[transition-state theory on HSE06-D3(BJ)//r2SCAN+rVV10] amorphous SiO2 with 4.1 OH per nm², reaction O-H* + Mo(cht)(CO)3 → O-Mo(CO)3(cht·H)* (Mo(cht)(CO)3 = tricarbonyl(cycloheptatriene)molybdenum) at a full inhibitor layer of (dimethylamino)trimethylsilane (bound by SiMe3(NMe2) + H* → SiC3H9* + C2H7N; 2.8 per nm²), less one molecule per cell,, 1.45 nm² cell, gas at 10 Pa (remark: not checked against measurements; from a constrained structure, not a true saddle; one patch of a glass that a learned potential made; the product can fall back, so it assumes a further step that takes 1 s; the slab has a lower form; with estimated vibrations): common logarithm of the net per-site reaction rate in s⁻¹ at 150 °C, competition from other reactions ignored = -14.3, common logarithm of the net per-site reaction rate in s⁻¹ at 250 °C, competition from other reactions ignored = -14.2, common logarithm of the net per-site reaction rate in s⁻¹ at 350 °C, competition from other reactions ignored = -14.2